Simulation summary

Ba2LuO3F (P4/nmm, #129) was studied in SevenNet-l3i5+D3(BJ) (machine-learned potential), where its shear modulus (Hill average) equals 38.47 GPa, its Young's modulus (Hill average) equals 99.64 GPa, its elastic constant C11 equals 143.0 GPa, its elastic constant C12 equals 53.17 GPa, its elastic constant C13 equals 52.93 GPa and its elastic constant C33 equals 126.8 GPa. KCd2InTe2Se2 (Fmm2, #42) was studied in MACE-MPA-0 (machine-learned potential), where its shear modulus (Hill average) equals 8.47 GPa, its Young's modulus (Hill average) equals 22.64 GPa, its highest zone-centre vibration of the computed cell equals 201.7 cm⁻¹, its Poisson's ratio (Hill average) equals 0.336, its longitudinal speed of sound in a polycrystal equals 2.724 km/s and its transverse speed of sound in a polycrystal equals 1.353 km/s. Within PET-OMat-S (machine-learned potential), HfMoN2 (P312, #149) is found to have a shear modulus (Hill average) of 150.0 GPa, a Young's modulus (Hill average) of 383.0 GPa, an elastic constant C11 of 417.2 GPa, an elastic constant C12 of 179.5 GPa, an elastic constant C13 of 202.5 GPa and an elastic constant C33 of 626.8 GPa. K2HgSe (Fm-3m, #225) was studied in SevenNet-0 (machine-learned potential), where its shear modulus (Hill average) equals 5.76 GPa, its Young's modulus (Hill average) equals 15.73 GPa, its elastic constant C11 equals 25.18 GPa, its elastic constant C12 equals 16.64 GPa, its elastic constant C44 equals 7.04 GPa and its Poisson's ratio (Hill average) equals 0.365. Within PET-OMAD-S+D3(BJ) (machine-learned potential), RbLiZnSe2 (I-4m2, #119) is found to have a shear modulus (Hill average) of 22.37 GPa, a Young's modulus (Hill average) of 55.09 GPa, an elastic constant C11 of 75.66 GPa, an elastic constant C12 of 14.00 GPa, an elastic constant C13 of 20.55 GPa and an elastic constant C33 of 49.75 GPa. Within PET-OMat-S (machine-learned potential), ordered Sr0.75Ca0.25Se2 (P2, #3) is found to have a shear modulus (Hill average) of 13.84 GPa, a Young's modulus (Hill average) of 36.37 GPa, a highest zone-centre vibration of the computed cell of 233.8 cm⁻¹, an energy of mixing from SrSe2 and CaSe2 in the C2/c structure of 3.699 meV/atom, a Poisson's ratio (Hill average) of 0.313 and a longitudinal speed of sound in a polycrystal of 3.394 km/s. Ba3La4O9 (R3, #146) was studied in GGA-PBEsol, where its shear modulus (Hill average) equals 31.07 GPa, its Young's modulus (Hill average) equals 84.12 GPa, its elastic constant C11 equals 148.0 GPa, its elastic constant C12 equals 83.90 GPa, its elastic constant C13 equals 61.31 GPa and its elastic constant C33 equals 154.7 GPa. Within PET-MAD-S 1.6 (machine-learned potential), Ca2AsF (Pmmn, #59) is found to have a shear modulus (Hill average) of 30.87 GPa, a Young's modulus (Hill average) of 77.62 GPa, a Poisson's ratio (Hill average) of 0.257, a longitudinal speed of sound in a polycrystal of 5.407 km/s, a transverse speed of sound in a polycrystal of 3.092 km/s and an elastic Debye temperature of 363.0 K.